Simulation summary

Calculations on interstitial C at an asymmetric Σ75 (3 $\bar{4}$ 0)/(2 $\bar{1}$1 10) GB in fcc Cu, 52.2° (position 3 in the MLIP stability order of 70 sites (most stable = 1), coverage of 1.04 solute atoms per nm²) with r2SCAN meta-GGA (remark: may depend on the cell's size) yield a closest C-Cu approach of 1.99 Å, a Q$_{Bader}$ of solute C of -1.00 e and a V$_{Vor}$ of solute C of 8.1 Å3.

With HSE06 on r2SCAN geometries, we obtain for an O atom (bonded to 4 Ga at 1.94 to 2.13 Å) in amorphous Ga2O3 (defect-free, quenched sample 4) (remark: such values missed their lab check; a learned potential made the glass) an electric quadrupole coupling constant C_Q of the O-17 nucleus of -3.13 MHz.

Calculations on a Ga atom (bonded to 4 O; 2.80 Å from the defect) at interstitial H (charge -1; as a hydroxyl; nearest metals Ga at 2.3 Å, Zn at 2.5 Å, Ga at 2.8 Å, Zn at 2.8 Å and Ga at 2.9 Å) in amorphous In-Ga-Zn oxide (In:Ga:Zn = 1:3:2) with r2SCAN meta-GGA (remark: not checked against measurements; a learned potential made the glass; metals trap two of the electrons, and in HSE06 such forms are almost never as stable as charge +1; without the cell's charged background, about 0.2 eV higher per unit of positive charge; with the core hole its sign may differ) yield a Ga 1s BE shift (initial state only) vs. mean Ga BE of the defect-free film of -0.18 eV and an initial-state Ga 1s core-level shift (CLS) from the same atom's binding energy in the pristine structure of 0.21 eV.

Calculations on neutral loss of O$_{2}$CH on electron ionization of gaseous Ca(O$_{2}$CH)$_{2}$ (products: Ca(O$_{2}$CH)⁺ + O$_{2}$CH + 2 e⁻) with r2SCAN-D4//ωB97X-D3(BJ) (remark: not checked against measurements) yield a thermochemical threshold at 0 K of 10.90 eV.

Calculations on the nearest metal to an H on metal at an O vacancy holding two H (charge +2) in low-density amorphous InGaZnO$_{4}$ (5.53 g/cm³) with r2SCAN meta-GGA (remark: such values missed their lab check; a learned potential made the glass; some sites include a lasting rearrangement of the glass) yield a ⁷¹Ga nuclear quadrupole coupling constant C_Q (mean absolute value, 4 sites with Ga in that position) of 12.3 MHz, a lowest absolute value of e²qQ/h (C_Q) for ⁷¹Ga among 4 such sites occupied by gallium of 7.5 MHz, a maximum absolute ⁷¹Ga quadrupolar coupling constant C_Q among 4 sites where that atom is Ga of 15.5 MHz and a SD (1σ) of absolute ⁷¹Ga C_Q values (4 Ga sites) of 3.4 MHz.

With B2GP-PLYP-D3(BJ)//ωB97X-D3(BJ), we obtain for the gas-phase dissociative ionization e⁻ + TiOBr2 → TiBr2⁺ + O + 2 e⁻ (remark: not checked against measurements) a thermochemical threshold at 0 K of 14.81 eV.

With DD-r2SCAN, we obtain for the Ga$_{Si}$–H$_{i}$ center in α-quartz silica (spin magnetic moments of 1 and 0 μB in charge states +1 and 0, respectively) a mass-weighted atomic displacement between the relaxed +1 and 0 charge states of 2.45 amu^½ Å and a largest single-atom relaxation between charge states +1 and 0 of 0.21 Å.

Calculations on gaseous RuF5 (name: ruthenium pentafluoride) with ωB97M-V//ωB97X-D3(BJ) yield a cation relaxation energy (E$_{relaxed}$ − E$_{neutral}$ geometry) of -0.85 eV.

With PBE0-D3(BJ)//ωB97X-D3(BJ), we obtain for gaseous PdCl⁺ (triplet, cation of: palladium monochloride) (remark: the singlet is spin-contaminated, so the true gap is probably about twice this) a ΔE$_{elec}$(singlet − triplet) of 0.17 eV.

With r2SCAN meta-GGA, we obtain for Si3Ge (P-4m2) with Al on 3.12% of the Ge sites (3.8×10²⁰ cm⁻³) (ordered alloy, periodic array of neutral dopants, at the undoped r2SCAN lattice, no spin-orbit coupling) (remark: not checked against measurements) a depth of the Fermi level below the VBM (pristine host, same hole density, compensating jellium) of 0.187 eV.

Calculations on the gas-phase dissociation SnMeF → SnF + CH3 with B2GP-PLYP-D3(BJ)//ωB97X-D3(BJ) (remark: not checked against measurements) yield a bond dissociation energy at 0 K of 2.37 eV.

With DFT (PBEsol), we obtain for cluster of 3 Au atoms on Pt(111) (before reaction with the surface) (remark: the same calculation in r2SCAN+rVV10 missed its lab check) an energy of the heaped or upright form less the flat-lying form of 0.67 eV.